Q: What does rVV10 give for P<sub>O</sub> in O1-nickel(IV) oxide in No. 164 (1 in 18)?
A: The calculated widest gap near the Fermi level is 0.345 eV and the calculated gap between filled and empty levels is 0.000 eV.

Task: estimate the HSE06+D3(BJ) result for SSe<sub>7</sub>Sn<sub>3</sub>Zr in No. 1.
Answer: calculated widest gap near the Fermi level 0.469 eV and calculated gap between filled and empty levels 0.469 eV

Q: What does HSE06 give for As<sub>Se</sub> in CdHgMg<sub>2</sub>Se<sub>4</sub> in No. 121 (1 in 16)?
A: The calculated widest gap near the Fermi level is 1.494 eV and the calculated gap between filled and empty levels is 0.000 eV.

Q: What does HSE06 give for Ge<sub>P</sub> in As<sub>2</sub>GaIn<sub>2</sub>P in No. 1 (1 in 6)?
A: The calculated widest gap near the Fermi level is 0.704 eV and the calculated gap between filled and empty levels is 0.000 eV.

Task: estimate the LC-ωPBE result for V<sub>O</sub> (q = 0) (site 3 of 3) in HfO<sub>5</sub>Y<sub>2</sub> in No. 15 (32-atom cell) (remark: doubtful).
Answer: calculated widest gap near the Fermi level 7.076 eV

Task: estimate the r2SCAN result for a freestanding sheet of Pt<sub>2</sub>SSe<sub>5</sub>V.
Answer: calculated widest gap near the Fermi level 0.603 eV and calculated gap between filled and empty levels 0.603 eV

Task: estimate the HSE06 result for V<sub>Hf</sub> (q = 0) in rutile hafnium dioxide (24-atom cell).
Answer: calculated widest gap near the Fermi level 3.984 eV, calculated gap between filled and empty levels 0.524 eV, net spin moment of the cell 3.999 μB and largest spin moment on one atom 0.776 μB
Experiment gives undoped HfO2 (monoclinic, P21/c) a band gap of 5.7 eV.

Task: estimate the PBEsol result for Co<sub>Nb</sub> in tetragonal potassium niobium oxide (25% Co).
Answer: calculated widest gap near the Fermi level 0.485 eV and calculated gap between filled and empty levels 0.000 eV